Calculated properties

AlNaSe2 (100) in I4/mcm, #140, 15.1 Å film; r2SCAN+D3(BJ)-ATM; electron affinity χ: 3.32 eV
PdPt (11-20) in P-6m2, #187, 12.2 Å film; r2SCAN+SOC; E_vac − EF: 5.03 eV
Bi6Ca8Sr in R-3, #148; PBEsol+D3(BJ); calculated minimum direct band gap: 0.440 eV
Ga2SeS in R3m, #160, ultrathin sheet, 1 layer; r2SCAN+D3(BJ); cleavage energy Ecl: 0.26 J/m2